Simulation summary

Task: estimate the DFT (r2SCAN) result for Pd2 Zn9 Zr3 [#71].
Answer: mean Bader basin volume (Zr) 15.7 Å³, mean Bader basin volume (Pd) 18.9 Å³ and mean Bader basin volume (Zn) 15.3 Å³

Task: estimate the DFT (r2SCAN) result for Al1 Ga2 La1 Pt4 [#166].
Answer: mean Bader basin volume (La) 21.3 Å³, mean Bader basin volume (Pt) 22.8 Å³, mean Bader basin volume (Ga) 12.7 Å³ and mean Bader basin volume (Al) 4.5 Å³

Task: estimate the DFT (r2SCAN) result for Ba1 Cu1 Zn4 [#12].
Answer: mean Bader basin volume (Ba) 29.7 Å³, mean Bader basin volume (Cu) 14.9 Å³ and mean Bader basin volume (Zn) 19.6 Å³

Task: estimate the r2SCAN+rVV10 result for La6 Sn1 Te5 [#12].
Answer: mean Bader basin volume (La) 24.9 Å³, mean Bader basin volume (Sn) 44.4 Å³ and mean Bader basin volume (Te) 43.2 Å³

Task: estimate the DFT (r2SCAN) result for F12 Na1 Sc3 Tl2 [#166].
Answer: mean Bader basin volume (Na) 9.6 Å³, mean Bader basin volume (Tl) 37.0 Å³, mean Bader basin volume (Sc) 8.0 Å³ and mean Bader basin volume (F) 17.0 Å³

Task: estimate the DFT (r2SCAN) result for Y3MnRh8 [R3m].
Answer: mean Bader basin volume (Y) 14.3 Å³, mean Bader basin volume (Mn) 13.8 Å³ and mean Bader basin volume (Rh) 18.5 Å³

Task: estimate the r2SCAN+U+rVV10 result for Cl9 K3 Mo2 [#176].
Answer: mean Bader basin volume (K) 22.2 Å³, mean Bader basin volume (Mo) 13.7 Å³ and mean Bader basin volume (Cl) 30.7 Å³

Task: estimate the DFT (r2SCAN) result for Ge1 Nb1 Pt1 [#62].
Answer: mean Bader basin volume (Nb) 14.6 Å³, mean Bader basin volume (Pt) 19.5 Å³ and mean Bader basin volume (Ge) 14.1 Å³

Q: What does r2SCAN+U give for double perovskite Bi₂NiMnO₆ [#14]?
A: The mean Bader basin volume (Bi) is 16.2 Å³, the mean Bader basin volume (Ni) is 8.5 Å³, the mean Bader basin volume (Mn) is 6.7 Å³ and the mean Bader basin volume (O) is 11.4 Å³.

Q: What does DFT (r2SCAN) give for Mo1 O4 Rb1 Tl1 [#11]?
A: The mean Bader basin volume (Rb) is 26.4 Å³, the mean Bader basin volume (Tl) is 31.7 Å³, the mean Bader basin volume (Mo) is 11.2 Å³ and the mean Bader basin volume (O) is 18.2 Å³.

Q: What does r2SCAN+U give for Na2MnCl4 [Pbam]?
A: The mean Bader basin volume (Na) is 9.6 Å³, the mean Bader basin volume (Mn) is 11.5 Å³ and the mean Bader basin volume (Cl) is 31.4 Å³.

Task: estimate the r2SCAN+U result for Ba2 Mg1 Mo4 O28 P8 [#1].
Answer: mean Bader basin volume (Ba) 25.3 Å³, mean Bader basin volume (Mg) 5.2 Å³, mean Bader basin volume (Mo) 16.4 Å³, mean Bader basin volume (P) 2.9 Å³ and mean Bader basin volume (O) 16.1 Å³

Q: What does DFT (r2SCAN) give for Be2 Li2 O3 [#15]?
A: The mean Bader basin volume (Li) is 2.8 Å³, the mean Bader basin volume (Be) is 1.4 Å³ and the mean Bader basin volume (O) is 14.1 Å³.

Task: estimate the DFT (r2SCAN) result for Al5 Pt1 V6 [#71].
Answer: mean Bader basin volume (V) 13.1 Å³, mean Bader basin volume (Pt) 27.1 Å³ and mean Bader basin volume (Al) 13.6 Å³

Q: What does DFT (r2SCAN) give for LaSc5Al4 [P4/mmm]?
A: The mean Bader basin volume (La) is 34.5 Å³, the mean Bader basin volume (Sc) is 14.3 Å³ and the mean Bader basin volume (Al) is 27.2 Å³.

Q: What does DFT (r2SCAN) give for Ca2Pt3CuGe4 [P-4m2]?
A: The mean Bader basin volume (Ca) is 13.6 Å³, the mean Bader basin volume (Pt) is 24.9 Å³, the mean Bader basin volume (Cu) is 15.2 Å³ and the mean Bader basin volume (Ge) is 17.0 Å³.

Task: estimate the DFT (r2SCAN) result for Br1 Dy1 O4 W1 [#2].
Answer: mean Bader basin volume (Dy) 14.0 Å³, mean Bader basin volume (W) 11.1 Å³, mean Bader basin volume (O) 16.0 Å³ and mean Bader basin volume (Br) 35.4 Å³

Q: What does DFT (r2SCAN) give for Ce2AgS4 [Fdd2]?
A: The mean Bader basin volume (Ag) is 19.4 Å³, the mean Bader basin volume (Ce) is 19.1 Å³ and the mean Bader basin volume (S) is 26.6 Å³.

Task: estimate the r2SCAN+rVV10 result for P1 Te5 Zr4 [#12].
Answer: mean Bader basin volume (Zr) 14.9 Å³, mean Bader basin volume (P) 24.7 Å³ and mean Bader basin volume (Te) 36.3 Å³

Task: estimate the DFT (r2SCAN) result for Mg1 Sc1 Zn1 Zr1 [#216].
Answer: mean Bader basin volume (Sc) 13.6 Å³, mean Bader basin volume (Mg) 9.5 Å³, mean Bader basin volume (Zr) 26.5 Å³ and mean Bader basin volume (Zn) 30.8 Å³

Task: estimate the r2SCAN+U result for Ni3 O8 P2 [#2].
Answer: mean Bader basin volume (Ni) 10.1 Å³, mean Bader basin volume (P) 2.7 Å³ and mean Bader basin volume (O) 13.3 Å³

Q: What does DFT (r2SCAN) give for TiRhAu2 [P4/nmm]?
A: The mean Bader basin volume (Ti) is 9.7 Å³, the mean Bader basin volume (Rh) is 16.3 Å³ and the mean Bader basin volume (Au) is 18.9 Å³.

Q: What does r2SCAN+rVV10 give for Bi2 Er6 Mn1 [#189]?
A: The mean Bader basin volume (Er) is 21.4 Å³, the mean Bader basin volume (Mn) is 33.9 Å³ and the mean Bader basin volume (Bi) is 41.6 Å³.

Q: What does r2SCAN+rVV10 give for Ce3 In1 K4 Se8 [#166]?
A: The mean Bader basin volume (K) is 21.6 Å³, the mean Bader basin volume (Ce) is 21.2 Å³, the mean Bader basin volume (In) is 18.6 Å³ and the mean Bader basin volume (Se) is 39.2 Å³.

Task: estimate the DFT (r2SCAN) result for Ge3 Mg3 Pt2 [#63].
Answer: mean Bader basin volume (Mg) 6.3 Å³, mean Bader basin volume (Pt) 28.7 Å³ and mean Bader basin volume (Ge) 22.0 Å³

Q: What does DFT (r2SCAN) give for Cs3Ag2PbF9 [P-3m1]?
A: The mean Bader basin volume (Cs) is 32.8 Å³, the mean Bader basin volume (Ag) is 15.6 Å³, the mean Bader basin volume (Pb) is 17.6 Å³ and the mean Bader basin volume (F) is 15.0 Å³.

Task: estimate the DFT (r2SCAN) result for Au1 Ba1 Sn2 [#15].
Answer: mean Bader basin volume (Ba) 28.4 Å³, mean Bader basin volume (Au) 29.4 Å³ and mean Bader basin volume (Sn) 29.9 Å³

Q: What does DFT (r2SCAN) give for O6 Rh1 Sr2 Ta1 [#87]?
A: The mean Bader basin volume (Sr) is 15.8 Å³, the mean Bader basin volume (Rh) is 11.3 Å³, the mean Bader basin volume (Ta) is 8.8 Å³ and the mean Bader basin volume (O) is 12.3 Å³.

Task: estimate the r2SCAN+rVV10 result for La2NTe [P4/nmm].
Answer: mean Bader basin volume (La) 22.9 Å³, mean Bader basin volume (N) 15.0 Å³ and mean Bader basin volume (Te) 44.6 Å³

Task: estimate the r2SCAN+U result for C2 Fe1 Li6 Mn1 O14 P2 [#6].
Answer: mean Bader basin volume (Li) 3.4 Å³, mean Bader basin volume (Mn) 10.2 Å³, mean Bader basin volume (Fe) 10.0 Å³, mean Bader basin volume (C) 3.4 Å³, mean Bader basin volume (P) 2.8 Å³ and mean Bader basin volume (O) 15.4 Å³

Q: What does DFT (r2SCAN) give for Ca3 In2 Sn3 [#63]?
A: The mean Bader basin volume (Ca) is 16.3 Å³, the mean Bader basin volume (In) is 31.4 Å³ and the mean Bader basin volume (Sn) is 39.2 Å³.

Q: What does DFT (r2SCAN) give for Co17 Gd2 [#166]?
A: The mean Bader basin volume (Gd) is 15.9 Å³ and the mean Bader basin volume (Co) is 12.2 Å³.